Au (Fm-3m)
functional: r²SCAN+rVV10
density of states within about 0.2 eV of the Fermi energy: 0.270 states/eV per atom
mean Fermi velocity ⟨vF⟩: 14.18 10⁵ m/s
Hill-averaged shear modulus GH: 20.73 GPa
polycrystalline Young's modulus (Hill): 59.70 GPa
elastic stiffness coefficient c11: 181.6 GPa
elastic stiffness coefficient c12: 157.9 GPa
lab value: shear modulus = 27 GPa (fcc), Young's modulus = 74.5 GPa (polycrystal, cast), C11 = 186 GPa (fcc, single crystal, 298 K), C12 = 157 GPa (fcc)

Cu2HfSrSb4 (P4mm), at 2 GPa
functional: PW91
density of states within about 0.2 eV of the Fermi energy: 0.369 states/eV per atom

Heusler LuCu2In (Fm-3m)
functional: revTPSS
density of states within about 0.2 eV of the Fermi energy: 0.325 states/eV per atom
mean Fermi velocity ⟨vF⟩: 7.230 10⁵ m/s

Zr2CN (P4/mmm), +3% biaxial strain in the (100) plane, other dimensions held
functional: DFT-PBE
density of states within about 0.2 eV of the Fermi energy: 0.271 states/eV per atom
mean Fermi velocity ⟨vF⟩: 7.708 10⁵ m/s
energy difference ΔE with respect to the unstrained lattice: 38.84 meV atom⁻¹
mean in-plane stress (negative in compression): 15.24 GPa

NiCoO4 (R-3m), -4.5% uniaxial strain along [11-20]
functional: WC
density of states within about 0.2 eV of the Fermi energy: 0.369 states/eV per atom
spin polarization near EF: -75.11 %
maximum site-projected spin moment: 0.765 μ_B

AuCuSn2 (P-3m1), -3% uniaxial strain along [0001]
functional: DFT (LDA)
density of states within about 0.2 eV of the Fermi energy: 0.305 states/eV per atom
mean Fermi velocity ⟨vF⟩: 11.69 10⁵ m/s
axial stress under uniaxial loading (tensile positive): -5.623 GPa

Nb6InGa (Pm-3), on the lattice of Nb6InSn
functional: DFT-PBEsol
density of states within about 0.2 eV of the Fermi energy: 1.527 states/eV per atom

NbTa2VC4 (Pmm2), -2.25% uniaxial strain along [100]
functional: DFT (LDA)
remark: doubtful: the average over energy may be far from the value at the Fermi level itself, and can even change the other way
density of states within about 0.2 eV of the Fermi energy: 0.385 states/eV per atom